Calculated properties

Mo3CrN4 [P-6m2] by PET-OMat-S (machine-learned potential) → G_Hill 188.7 GPa, polycrystalline Young's modulus (Hill) 473.3 GPa, elastic stiffness constant C11 528.0 GPa, elastic stiffness constant C12 196.8 GPa, elastic stiffness constant C13 180.8 GPa, elastic stiffness constant C33 745.2 GPa
In2Bi [P-6m2], neutral Bi_In (14-fold site), supercell of 27 atoms by PBEsol → average outward movement of the atoms coordinating the defect site -0.002 Å, greatest distance moved by any host atom 0.033 Å
Co3Pd2 [I4/mmm] by MACE-MPA-0 (machine-learned potential) → softest optical mode frequency at q = 0 (negative if unstable) 91.36 cm-1
GeSiO4 [Pmn21], (100) surface, 8.4 Å film by HSE06@PBE → theoretical energy band gap 2.90 eV
Se [P3121], neutral Cu interstitial, 27-atom cell, from the pure elements by LDA → formation energy 1.24 eV
GeSi4C [Imm2] by LDA → unit-cell parameter a 3.562 Å, b 3.627 Å, lattice constant c 15.46 Å
NaLiTaNbO6 [R3] by MACE-MPA-0 (machine-learned potential) → V/N 12.5 Å^3/atom
BaAg2S2 (11-20) [P-3m1], film thickness 8.6 Å by MACE-MPA-0 (machine-learned potential) → specific surface energy 0.40 J m⁻²
Ga3BAs4 [P-43m] by PBE0@PBE → theoretical energy band gap 1.81 eV
C16 Zr2Ni, neutral C_i, Ni-rich limit, 24-atom supercell by r2SCAN (remark: doubtful: it includes the strain energy of another functional's geometry) → formation energy 0.01 eV
γ-copper(I) bromide (110) [F-43m], film thickness 4.0 Å by HSE06 → theoretical energy band gap 2.98 eV; vs lab value: bulk CuBr (cubic (Td), F-43m): band gap 3.08 eV (single crystal, direct)
β-ZrSi [Cmcm] by LDA (remark: doubtful: it includes the strain energy of another functional's geometry) → formation energy -1.03 eV per atom; vs lab value: ZrSi (B27 orthorhombic, Pnma): formation enthalpy -35 kcal/mol
K2ClBr [R-3m] by LAK → theoretical largest energy gap near the Fermi level 5.071 eV, theoretical energy gap between occupied and unoccupied states 5.071 eV
Ga2YInAl2N6 [Cm] by PBEsol → average electron effective mass 0.35 m0
MoSiC2 [P6_3mc], neutral Cu_i, supercell of 32 atoms by PBE → greatest distance moved by any host atom 0.789 Å
Li2SnN2 [P-3m1], neutral Sn vacancy, 45-atom cell, from the pure elements by AM05 → formation energy 7.06 eV
NbMoCr2N2 (110) [P4mm], film thickness 4.2 Å by PBEsol (remark: doubtful) → N(E) within ~0.2 eV of EF 0.995 states/eV per atom
MgZn2O3 [P3m1], N_O (site 3 of 6), with 5.56% nitrogen by PBEsol (remark: doubtful: the moment doesn't fit the electron count, so bands are partly filled on this k-mesh) → M_tot per cell 0.837 μB, largest local spin magnetic moment μ_spin 0.283 μB
Bi2Sb2SeS3Te2 [Pm], sheet, 2 layers by PET-OMAD-S+D3(BJ) (machine-learned potential) → cleavage energy 0.63 J m⁻²
RuIrO4 [Cmmm], Sb_Ir, on 1 of 4 sublattice sites by LDA → N(E) within ~0.4 eV of EF 0.492 states/eV per atom
2H-aluminum phosphide (11-20), film thickness 7.8 Å by r2SCAN → electron affinity 3.88 eV
CoFe [R-3m] by PBEsol → magnetization M 1.96 Bohr magnetons per atom; vs lab value: CoFe (Pm-3m): saturation moment per atom 2.42 μB (ordered alloy)
MgZnF4 [P-421m], (100) surface, 7.1 Å film by HSE06@PBE → theoretical lowest direct bandgap 6.934 eV
MgCdSn2O6 [R3], substitutional vanadium impurity at the tin site (site 1 of 2), on 1 of 8 sublattice sites by vdW-DF-cx → M_tot per cell 0.926 μB, largest local spin magnetic moment μ_spin 0.837 μB